Calculated properties

| compound | symmetry | method | result |
|---|---|---|---|
| InGaN2 | Pna21, orthorhombic | the study of doping limits (r2SCAN+rVV10, against HSE06's band edges) | p-type doping limit above the valence-band top 0.04 eV; n-type doping limit below the conduction-band bottom -1.91 eV |
| defect chalcopyrite ZnGa2Se4 | I-4 | the study of doping limits (r2SCAN, against HSE06's band edges) | p-type doping limit above the valence-band top 0.68 eV; n-type doping limit below the conduction-band bottom 0.45 eV; higher doping limit 0.68 eV |
| La2O2Se | P-3m1, trigonal | the study of doping limits (r2SCAN, against HSE06's band edges) | p-type doping limit above the valence-band top -0.01 eV; n-type doping limit below the conduction-band bottom -0.40 eV |
| Te2SO7 | Pmn21, orthorhombic | the study of doping limits (r2SCAN+rVV10, against HSE06's band edges) | p-type doping limit above the valence-band top 0.98 eV |